1. tetragonal SrFe<sub>2</sub>Al<sub>2</sub>O<sub>6</sub> (I4cm, no. 108): PBE+U highest spin moment of any atom 3.740 μB